Calculated properties

Sc3As2S (space group Immm) (-3% (100) biaxial strain, out-of-plane dimension fixed) was studied in HSE06 (remark: without LO-TO splitting), where its maximum zone-center phonon frequency (no LO-TO splitting) equals 329 cm⁻¹.

Cd3Zn2S4Se (space group R3m) (-1% uniaxial strain along [11-20]) was studied in r2SCAN+D3(BJ)-ATM, where its E(ε) − E(0) equals 0.430 meV atom⁻¹ and its applied uniaxial stress (σ > 0 for tension) equals -0.595 GPa.